Simulation summary

| Crystal | System | Theory | Remark | Result |
|---|---|---|---|---|
| bixbyite O3Sc2 | diffusion of the N_O-V_O complex, -1 charge state | HSE06 | - | migration barrier (in all three dimensions) 2.94 eV; top of the highest hop in which the guest moves 2.91 eV |
| wurtzite OZn | Pt hopping between interstitial positions, neutral | RPA+ on r2SCAN's orbitals | this method missed its lab check | migration barrier (within the (0 0 1) plane) 1.29 eV |